Computed values

When Ge substituting for As (site 2 of 2) in a sheet of As2O3 (1 in 8) is calculated with DFT-HSE06, the cell parameter a is 4.694 Å, the lattice constant b is 8.318 Å, the vertical distance between the top and bottom atoms is 2.162 Å, the average distance from the dopant site to its 3 nearest neighbors is 1.786 Å and the relative change in area per atom is 1.062 %. When Al2 Au2 La1 Zn1 (space group P-3m1) is calculated with r2SCAN+SOC, the density of states N(E) averaged over approximately EF ± 0.2 eV is 0.457 states/eV per atom.